Simulation summary

When BaCoRhP₂ (space group I4̄m2) is calculated with DFT-PBEsol, the enthalpy of formation is -0.91 eV per atom.
We ran PET-OMAD-S (machine-learned potential) on KAlSb (space group C2/m) and found that its Hill shear modulus is 8.86 GPa, its E_Hill is 23.62 GPa, its largest normal-mode wavenumber at the simulation cell's Brillouin-zone center is 318.2 cm⁻¹, its Poisson's ratio from the Hill-averaged bulk and shear moduli is 0.333, its longitudinal wave velocity of the polycrystalline aggregate is 3.309 km s⁻¹ and its aggregate shear-wave velocity VS is 1.655 km s⁻¹.
When ordered Zr₀.₅Ti₀.₅PtSi₂ (space group C2/m) (SL with (m, n) = (2, 2)) is calculated with DFT-PBEsol, the V/N is 15.7 Å^3/atom.
When full-Heusler Fe₂TiSi is calculated with DFT-r2SCAN, the directional harmonic mean hole mass ⟨1/mh*⟩⁻¹ is 0.499 m₀.
We ran vdW-DF-cx on UAs2O6 (space group C2/m) (remark: doubtful: it includes the strain energy of another functional's geometry) and found that its enthalpy of formation is -2.08 eV per atom.
When ordered CoTe₀.₅Se₀.₅S (space group P2₁) (SL with (m, n) = (2, 2)) is calculated with DFT-r2SCAN (remark: doubtful: the cells may be in different spin or electronic states, so their differences needn't come from the stated change), the V/N is 16.7 Å^3/atom.
When AgCuCoSn (space group Pmmm) is calculated with DFT-PBEsol, the average DOS within approximately ±0.4 eV of the Fermi level is 0.688 states/eV per atom.
We ran WC on AlGaTe₃ (space group Imm2) (SL with (m, n) = (1, 1)) and found that its V/N is 34.6 Å^3/atom.
We ran DFT-r2SCAN on Ta₂Nb₅V₅ (space group P2/m) (SL with (m, n) = (1, 1)) and found that its calculated band gap is 0.00 eV.
We ran SevenNet-0 (machine-learned potential) on HfFeZn₄ (space group F4̄3m) and found that its Hill shear modulus is 27.40 GPa, its E_Hill is 76.27 GPa, its elastic modulus C11 is 153.5 GPa, its elastic modulus C12 is 99.19 GPa, its elastic modulus C44 is 27.58 GPa and its Poisson's ratio from the Hill-averaged bulk and shear moduli is 0.392.
When ordered ZnSe₀.₂₅Te₀.₇₅ (space group R3m) is calculated with MACE-MPA-0 (machine-learned potential), the elastic modulus C44 is 18.34 GPa, the largest normal-mode wavenumber at the simulation cell's Brillouin-zone center is 204.2 cm⁻¹, the Poisson's ratio from the Hill-averaged bulk and shear moduli is 0.305, the longitudinal wave velocity of the polycrystalline aggregate is 3.759 km s⁻¹, the aggregate shear-wave velocity VS is 1.990 km s⁻¹ and the θD from elastic constants is 217.3 K.
We ran DFT-r2SCAN on UAsS (space group P4/nmm) and found that its enthalpy of formation is -1.50 eV per atom.
When PtAuAg₂ (space group P3̄m1) (SL with (m, n) = (3, 3)) is calculated with EAM (force field), the V/N is 16.0 Å^3/atom.
When ordered Hf₀.₅Zr₀.₅NiCuAl (space group P3̄m1) (SL with (m, n) = (2, 2)) is calculated with MGGAC, the average DOS within approximately ±0.4 eV of the Fermi level is 0.461 states/eV per atom.
We ran DFT (LDA) on MoWCoNi (space group P4/mmm) (SL with (m, n) = (2, 2)) (remark: doubtful) and found that its V/N is 12.4 Å^3/atom.
We ran DFT-HSE06 on americium triiodide (space group P6₃/m) (remark: doubtful) and found that its calculated band gap is 0.62 eV.
When MgCdScN (space group P2/c) (SL with (m, n) = (2, 2)) is calculated with r2SCAN+D3(BJ), the average DOS within approximately ±0.4 eV of the Fermi level is 0.576 states/eV per atom.
We ran PET-OMat-S (machine-learned potential) on ordered SrNiCuSi₀.₅Ge₀.₅ (space group P3m1) (SL with (m, n) = (2, 2)) and found that its V/N is 19.6 Å^3/atom.
When Ti6AlSn (space group P-3m1) (2 + 2 superlattice) is calculated with DFT-HSE06, the calculated band gap is 0.00 eV.
When Nb3TaTiMo2 (space group R-3m) (2 + 2 superlattice) is calculated with BEEF-vdW, the average DOS within approximately ±0.4 eV of the Fermi level is 1.131 states/eV per atom.
When CoCuNiSi₃ (space group R3m) is calculated with MS2, the average DOS within approximately ±0.4 eV of the Fermi level is 0.460 states/eV per atom.
Experiment gives RuSi2 (phase not stated) a formation enthalpy of -16 kcal/mol (298 K). When RuSi₂ (space group P4/mmm) is calculated with PET-OMat-S (machine-learned potential), the enthalpy of formation is -0.41 eV per atom.
When ErPdAsP (space group P4/nmm) is calculated with DFT-PBEsol, the average DOS within approximately ±0.4 eV of the Fermi level is 1.654 states/eV per atom, the spin polarization near EF is -61.53 % and the highest spin magnetic moment among all atomic sites is 2.527 μ_B.
We ran WC on NbMoAs₂ (space group C2) (SL with (m, n) = (3, 3)) and found that its calculated band gap is 0.00 eV.